{"formula": "AlC₂Ta₃", "sg": "P6₃/mmc", "case": "-2.25% uniaxial strain along [0001], other dimensions held", "xc": "DFT (r2SCAN)", "mean distance to the nearest neighbour [Å]": 2.285, "shortest distance from Al to its first shell of neighbours [Å]": 2.794, "longest distance from Al to its first shell of neighbours [Å]": 3.090}
{"formula": "BrNiS", "sg": "Pmmn", "case": "on the lattice of CrSBr", "xc": "rev-vdW-DF2", "mean distance to the nearest neighbour [Å]": 2.332, "mean distance from the Ni site to its 6 nearest neighbours [Å]": 2.369}
{"formula": "F₈FeMg₃", "sg": "Cmmm", "case": "+5.4% shear strain between [010] and [100]", "xc": "DFT (PBEsol)", "mean distance to the nearest neighbour [Å]": 1.995, "shortest distance from F to its first shell of neighbours [Å]": 1.981, "longest distance from F to its first shell of neighbours [Å]": 2.093}
{"formula": "HfTi3O8", "sg": "Cmmm", "case": "+1.5% biaxial strain in the (010) plane, other dimensions held", "xc": "DFT (PBEsol)", "mean distance to the nearest neighbour [Å]": 1.977, "shortest distance from O to its first shell of neighbours [Å]": 1.963, "longest distance from O to its first shell of neighbours [Å]": 2.079}
{"formula": "CHfN₂Ti₂", "sg": "P3m1", "case": "+2.4% biaxial strain in the (0001) plane, other dimensions held", "xc": "DFT (PBEsol)", "mean distance to the nearest neighbour [Å]": 2.188, "shortest distance from C to its first shell of neighbours [Å]": 2.195, "longest distance from C to its first shell of neighbours [Å]": 2.245}
{"formula": "CuIr₂", "sg": "I4/mcm", "case": "on the lattice of Co2Cu", "xc": "DFT (PBEsol)", "mean distance to the nearest neighbour [Å]": 2.333, "mean distance from the Ir site to its 5 nearest neighbours [Å]": 2.380}
{"formula": "PtS₂ (platinum disulfide)", "sg": "P-3m1", "case": "+2% biaxial strain in the (0001) plane, other dimensions held", "xc": "PBE+D3(BJ)", "mean distance to the nearest neighbour [Å]": 2.416, "shortest distance from S to its first shell of neighbours [Å]": 2.416, "longest distance from S to its first shell of neighbours [Å]": 2.416}
{"formula": "AgAuCu₂Sn₄", "sg": "P3m1", "case": "on the lattice of CoAuCu2Sn4", "xc": "DFT (PBE)", "mean distance to the nearest neighbour [Å]": 2.624, "mean distance from the Ag site to its 8 nearest neighbours [Å]": 2.792}
{"formula": "chalcopyrite MgSiN2", "sg": "I-42d", "case": "+3% uniaxial strain along [110], other dimensions held", "xc": "DFT (PBEsol)", "mean distance to the nearest neighbour [Å]": 1.852, "shortest distance from Mg to its first shell of neighbours [Å]": 2.116, "longest distance from Mg to its first shell of neighbours [Å]": 2.140}
{"formula": "Ag₅PdSn₂", "sg": "Pmm2", "case": "+3% biaxial strain in the (100) plane, other dimensions held", "xc": "DFT (PBE)", "mean distance to the nearest neighbour [Å]": 2.929, "shortest distance from Pd to its first shell of neighbours [Å]": 2.852, "longest distance from Pd to its first shell of neighbours [Å]": 3.125}
{"formula": "AsGa₃P₂", "sg": "Imm2", "case": "on the lattice of In3P2As", "xc": "DFT (PBEsol)", "mean distance to the nearest neighbour [Å]": 2.549, "mean distance from the Ga site to its 4 nearest neighbours [Å]": 2.575}
{"formula": "RbOs2O6", "sg": "Fd-3m", "case": "-2.25% biaxial strain in the (001) plane, other dimensions held", "xc": "DFT (PBEsol)", "mean distance to the nearest neighbour [Å]": 2.021, "shortest distance from O to its first shell of neighbours [Å]": 1.890, "longest distance from O to its first shell of neighbours [Å]": 1.897}